## As-doped wurtzite Al0.67Sc0.33N (4.17% anion substitution), zero stress, single Al32Sc16N46As2 SQS, lowest-energy unconstrained switching path found, 48 f.u. reversed
HSE06 on r2SCAN+rVV10 geometries results
remark: not checked against measurements
ferroelectric switching barrier: 57.7 meV per formula unit

## Be-doped polar orthorhombic HfO2 (Pca2₁) with Be on 3.12% of cation sites and charge-compensating vacancies on 1.56% of O sites, (001) film, +2% biaxial strain, Hf31BeO63 SQS cell, homogeneous polarization switching via Pbcm with O crossing the cation planes
LDA results
remark: not checked against measurements
ferroelectric switching barrier: 155.0 meV per formula unit
energy offset of the reversed-polarization state from the starting state, without dopant migration: 15.8 meV per formula unit
P_s along c (ΔP/2): 70.7 μC/cm²

## Ce-substituted Pca2₁ ZrO2, 12.5% of cation sites, (111) thin film, -2% epitaxial strain, one Zr28Ce4O64 SQS supercell, lowest unconstrained path found for ferroelectric switching of 32 f.u.
LDA results
remark: not checked against measurements
ferroelectric switching barrier: 2.4 meV per formula unit

## polar orthorhombic (Pca21) HfO2 with Lu on 6.25% of the cation sites and compensating vacancies on 1.56% of the O sites, (111) film at +2% biaxial strain, one quasi-random Hf30Lu2O63 cell, uniform polarization reversal with oxygen crossing the cation planes, through Pbcm
PBEsol results
remark: not checked against measurements
ferroelectric switching barrier: 177.9 meV per formula unit
energy offset of the reversed-polarization state from the starting state, without dopant migration: -3.6 meV per formula unit
P_s along c (ΔP/2): 69.9 μC/cm²

## lithium- and indium-codoped wurtzite ZnO, with 16.7% and 16.7% of cation sites occupied, respectively, zero stress, single Zn32Li8In8O48 SQS, homogeneous polarization switching via the nonpolar h-BN-like phase
r²SCAN results
remark: not checked against measurements
ferroelectric switching barrier: 51.9 meV per formula unit
energy offset of the reversed-polarization state from the starting state, without dopant migration: -0.7 meV per formula unit
P_s along c (ΔP/2): 76.2 μC/cm²

## magnesium- and tin-codoped wurtzite AlN, with 16.7% and 16.7% of cation sites occupied, respectively, zero stress, single Al32Mg8Sn8N48 SQS, homogeneous polarization switching via the nonpolar h-BN-like phase
r2SCAN+rVV10 results
remark: not checked against measurements
ferroelectric switching barrier: 221.3 meV per formula unit
energy offset of the reversed-polarization state from the starting state, without dopant migration: -6.7 meV per formula unit
P_s along c (ΔP/2): 126.6 μC/cm²

## wurtzite AlN:O with 6.25% anion-site substitution and 2.08% of cation sites vacant for charge compensation, (0001) film at -2% biaxial strain, Al47N45O3 cell, uniform polarization reversal through the layered hexagonal structure
HSE06 on r2SCAN+rVV10 geometries results
remark: not checked against measurements
ferroelectric switching barrier: 562.1 meV per formula unit

## beryllium- and tin-codoped wurtzite GaN, with 8.33% and 8.33% of cation sites occupied, respectively, zero stress, single Ga40Be4Sn4N48 SQS, homogeneous polarization switching via the nonpolar h-BN-like phase
r²SCAN results
remark: not checked against measurements
ferroelectric switching barrier: 429.0 meV per formula unit
energy offset of the reversed-polarization state from the starting state, without dopant migration: 0.0 meV per formula unit
P_s along c (ΔP/2): 133.0 μC/cm²

## polar orthorhombic (Pca21) ZrO2 with Mg on 6.25% of the cation sites and compensating vacancies on 3.12% of the O sites, (111) film at 0% biaxial strain, one quasi-random Zr30Mg2O62 cell, uniform polarization reversal with the polar and spacer layers swapping roles
r²SCAN results
remark: not checked against measurements
ferroelectric switching barrier: 28.6 meV per formula unit
energy offset of the reversed-polarization state from the starting state, without dopant migration: 24.7 meV per formula unit
P_s along c (ΔP/2): 41.6 μC/cm²

## polar orthorhombic (Pca21) HfO2 with Er on 6.25% of the cation sites and compensating vacancies on 1.56% of the O sites, (111) film at 0% biaxial strain, one quasi-random Hf30Er2O63 cell, uniform polarization reversal with the polar and spacer layers swapping roles
PBEsol results
remark: not checked against measurements
ferroelectric switching barrier: 61.3 meV per formula unit
energy offset of the reversed-polarization state from the starting state, without dopant migration: 15.5 meV per formula unit
P_s along c (ΔP/2): 49.5 μC/cm²

## polar orthorhombic (Pca21) Hf0.5Zr0.5O2, (011) film at +2% biaxial strain, one quasi-random Hf16Zr16O64 cell, uniform polarization reversal with the polar and spacer layers swapping roles
LDA results
remark: not checked against measurements
ferroelectric switching barrier: 64.7 meV per formula unit
P_s along c (ΔP/2): 52.3 μC/cm²

## La- and Nb-codoped o-ZrO2 (Pca2₁), La at 6.25% and Nb at 6.25% of the cation sublattice, (001) thin film, +2% epitaxial strain, one Zr28La2Nb2O64 SQS supercell, lowest unconstrained path found for ferroelectric switching of 32 f.u.
r2SCAN+rVV10 results
remark: not checked against measurements; the path passes a structure below both polar states
ferroelectric switching barrier: 7.3 meV per formula unit

## wurtzite GaN doped with 16.7% In on the cation sites, biaxially strained (+2%) (0001) film, single Ga40In8N48 SQS, coherent polarization reversal through the layered hexagonal phase
LDA results
remark: not checked against measurements
ferroelectric switching barrier: 458.4 meV per formula unit
energy offset of the reversed-polarization state from the starting state, without dopant migration: 0.1 meV per formula unit
P_s along c (ΔP/2): 123.5 μC/cm²

## Sc-doped polar orthorhombic Hf0.5Zr0.5O2 (Pca2₁) with Sc on 12.5% of cation sites and charge-compensating vacancies on 3.12% of O sites, (001)-oriented film at +2% epitaxial strain, biaxial, one Hf14Zr14Sc4O62 special quasirandom structure, uniform switching through the t-phase
PBEsol results
remark: not checked against measurements; the tetragonal structure is distorted
ferroelectric switching barrier: 23.1 meV per formula unit
energy offset of the reversed-polarization state from the starting state, without dopant migration: 5.0 meV per formula unit
P_s along c (ΔP/2): 37.0 μC/cm²

## polar orthorhombic (Pca21) ZrO2 with uncompensated vacancies on 1.56% of the O sites, (111) film at +2% biaxial strain, Zr32O63 cell, uniform polarization reversal with oxygen crossing the cation planes, through Pbcm
HSE06 on r2SCAN+rVV10 geometries results
remark: not checked against measurements
ferroelectric switching barrier: 177.6 meV per formula unit

## zinc- and zirconium-codoped wurtzite GaN, with 8.33% and 8.33% of cation sites occupied, respectively, biaxially strained (0%) (0001) film, single Ga40Zn4Zr4N48 SQS, coherent polarization reversal through the layered hexagonal phase
LDA results
remark: not checked against measurements
ferroelectric switching barrier: 445.3 meV per formula unit
energy offset of the reversed-polarization state from the starting state, without dopant migration: -0.5 meV per formula unit
P_s along c (ΔP/2): 128.9 μC/cm²